DFT results

TiSi (Cmmm, no. 65), neutral silicon on the titanium site (Si_Ti), 32-atom cell, Ti-rich / TPSS (remark: doubtful: it includes the strain energy of another functional's geometry) / defect formation enthalpy ΔHf 2.55 eV
tetradymite-type Sb2SeTe2, atomically thin sheet, 2 layers / LDA / ionization potential (IP) 4.82 eV
AlGa3P4 (P-43m) / GFN1-xTB (tight binding) / alloy formation enthalpy from the F-43m parent compounds AlP and GaP -34.48 meV per atom
NaCuCl2 (P3m1, no. 156) / HSE / calculated energy gap 2.81 eV